Simulation summary

Compound  Symmetry  Case  Method  Remark  Result  experiment
chalcopyrite copper gallium selenide  I-42d  under 4 GPa pressure  GGA-PBE  -  lowest optical phonon at the zone centre (negative if imaginary) 56.72 cm⁻¹  -
ordered Hf0.25Zr0.75O2  I-42m  -  MACE-MPA-0 (machine-learned potential)  -  energy of formation -3.54 eV per atom  -
ordered Ru3Ge0.5Si0.5  P4/mmm  -  GGA-PBE  -  energy of formation 0.14 eV per atom  -
InAlSb2  I-42d  -  PET-MAD-S 1.6+D3(BJ) (machine-learned potential)  without LO-TO splitting  top optical phonon 315 cm⁻¹  -
Cr4MoN5  P-6m2  -  revPBE  -  volume 8.6 Å³ per atom  -
TaP (tantalum phosphide)  Fm-3m  -  r²SCAN  -  density 10.93 g/cm³; mean distance to the nearest neighbour 2.525 Å; lattice constant a 5.051 Å; mean distance from the P site to its 6 nearest neighbours 2.525 Å  TaP (tetragonal, I41md): density 11.15 g/cm³
La2PdCuSi4  Amm2  -  PET-OMat-S (machine-learned potential)  -  volume 19.5 Å³ per atom  -
B2 YZn  -  -  LDA  -  density of states within about 0.2 eV of the Fermi level 1.184 states/eV per atom; mean Fermi velocity 2.737 10⁵ m/s  -
Ag3Au3Sn2  P-6m2  -  MACE-MPA-0 (machine-learned potential)  -  elastic constant C44 14.67 GPa  -
HfMoWTiO8  Pmmm  biaxially strained by -2% in the (100) plane  GGA-PBE  doubtful: the average over energy may be far from the value at the Fermi level itself, and can even change the other way  density of states within about 0.4 eV of the Fermi level 0.701 states/eV per atom  -
BaSrHf2O6  Cmmm  +1.5% uniaxial strain along [100], other dimensions held  MACE-MPA-0 (machine-learned potential)  -  energy relative to the unstrained cell 2.524 meV/atom; uniaxial stress, positive in tension 3.502 GPa  -
NaTl2CrF6  Fm-3m  -  r²SCAN  -  net moment 0.30 μB per atom  -